r²SCAN predicts that LaAuZnGa2 (I-4m2) has an electrons per atom (filled shells, Zn 3d) of 9.9, a band centre from the Fermi level (filled shells, Zn 3d) of -7.40 eV, an electrons per atom (filled shells, Ga 4s) of 1.2, a band centre from the Fermi level (filled shells, Ga 4s) of -6.66 eV, an electrons per atom (filled shells, Ga 4p) of 2.6 and a band centre from the Fermi level (filled shells, Ga 4p) of -2.71 eV. r²SCAN gives Sc2Rh5BeB2 (P4/mbm) an electrons per atom (filled shells, Sc 3d) of 1.7, a band centre from the Fermi level (filled shells, Sc 3d) of -2.93 eV, an electrons per atom (filled shells, Rh 4d) of 8.2, a band centre from the Fermi level (filled shells, Rh 4d) of -3.17 eV, an electrons per atom (filled shells, B 2p) of 2.4 and a band centre from the Fermi level (filled shells, B 2p) of -4.57 eV. r²SCAN+rVV10 predicts that Cs2PaSe3 (C2/m) has an electrons per atom (filled shells, Cs 5p) of 6.0, a band centre from the valence band top (filled shells, Cs 5p) of -9.40 eV, an electrons per atom (filled shells, Pa 6d) of 2.3, an electrons per atom (filled shells, Pa 5f) of 1.8, a band centre from the valence band top (filled shells, Pa 5f) of -0.90 eV and an electrons per atom (filled shells, Se 4p) of 4.8. r²SCAN predicts that BaAg10In2 (Fmmm) has an electrons per atom (filled shells, In 5p) of 2.7 and a band centre from the Fermi level (filled shells, In 5p) of -3.29 eV. r²SCAN+rVV10 predicts that CsPb2AlCl8 (P-1) has an electrons per atom (filled shells, Cs 5p) of 6.0, a band centre from the valence band top (filled shells, Cs 5p) of -6.20 eV, an electrons per atom (filled shells, Pb 6s) of 2.0, a band centre from the valence band top (filled shells, Pb 6s) of -5.85 eV, an electrons per atom (filled shells, Pb 6p) of 1.2 and an electrons per atom (filled shells, Al 3p) of 1.6. r²SCAN predicts that YAgGa (C2/m) has an electrons per atom (filled shells, Y 4d) of 2.0, a band centre from the Fermi level (filled shells, Y 4d) of -2.14 eV, an electrons per atom (filled shells, Ag 4d) of 9.7, a band centre from the Fermi level (filled shells, Ag 4d) of -5.24 eV, an electrons per atom (filled shells, Ga 4s) of 1.2 and a band centre from the Fermi level (filled shells, Ga 4s) of -6.59 eV. r²SCAN+U gives BaSrNiWO6 (F-43m) an electrons per atom (filled shells, O 2p) of 5.1 and a band centre from the valence band top (filled shells, O 2p) of -2.12 eV. r²SCAN gives LaAgGa (Pmma) an electrons per atom (filled shells, La 5d) of 2.1, a band centre from the Fermi level (filled shells, La 5d) of -2.01 eV, an electrons per atom (filled shells, La 4f) of 0.1, a band centre from the Fermi level (filled shells, La 4f) of -1.49 eV, an electrons per atom (filled shells, Ag 4d) of 9.8 and a band centre from the Fermi level (filled shells, Ag 4d) of -5.13 eV.